Calculated properties

GeSiO4 [P21/c] by r²SCAN → lowest optical phonon frequency at Γ (imaginary shown as negative) 178.9 cm⁻¹, average electronic part of the relative permittivity 4.291, n_avg (long-wavelength limit, mean over directions) 2.071
Ge2GaSbTe5 [Cm] by PET-OMat-S (machine-learned potential) → lowest optical phonon frequency at Γ (imaginary shown as negative) -101.0 cm⁻¹